First-principles data

crystal & space group & case & measured & method & remark & result \\
\hline
RbSnCl$_{2}$I & P$\bar{1}$ & neutral helium interstitial defect, cell size N$_{atoms}$ = 30 & - & r2SCAN meta-GGA & - & theoretical maximum bandgap in the neighbourhood of the Fermi energy 2.370 eV; theoretical ε(lowest unoccupied) − ε(highest occupied) 2.370 eV \\
In$_{5}$GaP$_{6}$ & P2 & - & - & HSE06 hybrid DFT & - & theoretical maximum bandgap in the neighbourhood of the Fermi energy 1.529 eV; theoretical ε(lowest unoccupied) − ε(highest occupied) 1.529 eV \\
SnGe$_{2}$STe$_{2}$ & P3m1 & neutral tellurium antisite on the sulfur site, cell size N$_{atoms}$ = 24 & - & HSE12s & - & theoretical maximum bandgap in the neighbourhood of the Fermi energy 0.652 eV; theoretical ε(lowest unoccupied) − ε(highest occupied) 0.652 eV \\
Rb$_{2}$ScInCl$_{6}$ & R$\bar{3}$ & - & - & DD-RSH-CAM & - & theoretical maximum bandgap in the neighbourhood of the Fermi energy 5.675 eV; theoretical ε(lowest unoccupied) − ε(highest occupied) 5.675 eV \\
KBa$_{2}$TlI$_{6}$ & R3 & neutral barium vacancy (site 1 of 2), cell size N$_{atoms}$ = 30 & - & DSH & doubtful: a hybrid seldom loses a moment, so this one has probably kept a false state from its start & theoretical maximum bandgap in the neighbourhood of the Fermi energy 3.655 eV; theoretical ε(lowest unoccupied) − ε(highest occupied) 1.573 eV; total spin magnetic moment of the cell 0.000 μ_B; maximum spin magnetic moment on a single atom 0.283 μ_B \\
NbCoTe$_{2}$ & P3m1 & neutral tellurium vacancy (4-fold site), cell size N$_{atoms}$ = 36 & - & r2SCAN+rVV10 & - & theoretical maximum bandgap in the neighbourhood of the Fermi energy 0.577 eV; theoretical ε(lowest unoccupied) − ε(highest occupied) 0.577 eV \\
S & P32 & - & S (Fddd): band gap = 2.65 eV (298 K) & GW (G0W0@r2SCAN) & - & theoretical maximum bandgap in the neighbourhood of the Fermi energy 3.408 eV; theoretical ε(lowest unoccupied) − ε(highest occupied) 3.408 eV \\
ordered WS$_{0.5}$Se$_{1.5}$ & Pmm2 & neutral tungsten vacancy (site 3 of 4), cell size N$_{atoms}$ = 24 & - & DFT-LDA & - & theoretical maximum bandgap in the neighbourhood of the Fermi energy 0.206 eV; theoretical ε(lowest unoccupied) − ε(highest occupied) 0.000 eV \\
SrSiO3 & Pm-3m & Nb substituting for Sr, 1 in 7 & - & DD-r2SCANH & - & theoretical maximum bandgap in the neighbourhood of the Fermi energy 3.209 eV; theoretical ε(lowest unoccupied) − ε(highest occupied) 2.294 eV; total spin magnetic moment of the cell 3 μ_B; maximum spin magnetic moment on a single atom 2.132 μ_B \\
ZrPbO$_{4}$ & C2/c & oxygen-site hydrogen, 1-in-16 replacement & - & DFT (PBEsol) & doubtful: it relaxed to a cell whose proportions differ from the given one's by over 8% & theoretical maximum bandgap in the neighbourhood of the Fermi energy 1.046 eV; theoretical ε(lowest unoccupied) − ε(highest occupied) 0.000 eV \\
tetragonal germanium dioxide & - & germanium-site lithium, 1-in-8 replacement & undoped GeO2 (rutile, P42/mnm): band gap = 4.6 eV & GAM & - & theoretical maximum bandgap in the neighbourhood of the Fermi energy 1.344 eV; theoretical ε(lowest unoccupied) − ε(highest occupied) 0.000 eV \\
HgAlSCl & P3m1 & - & - & HSE06+D3(BJ) & - & theoretical maximum bandgap in the neighbourhood of the Fermi energy 1.791 eV; theoretical ε(lowest unoccupied) − ε(highest occupied) 1.791 eV \\